| crystal | symmetry | system | method | calculated largest energy gap near the Fermi level [eV] | calculated energy gap between occupied and unoccupied states [eV] | measured |
|---|---|---|---|---|---|---|
| germanium disulphide (GeS2) | No. 122 | - | DD-r²SCANH | 4.208 | 4.208 | GeS2 (amorphous): optical gap 3.07 eV (298 K, Tauc gap) |
| CdHgSSe | Cm | neutral Se vacancy (next to 1 Cd and 3 Hg), 32-atom cell | HISS+SOC | 1.748 | 1.748 | - |